Within DFT-r2SCAN, the recoil ejection of H from the surface of (2×1)-reconstructed silicon (100) surface with one hydrogen atom bonded to each dimer atom (outermost H atom held by 1 H-Si bond to the surface, recoil direction 50° from the outward normal with random open azimuth, 1.18 nm² cell, 0 K) (remark: Bader's method divides the host's own bonds unreliably) is found to have an average Bader charge on the bonded Si neighbours prior to recoil of 0.60 e.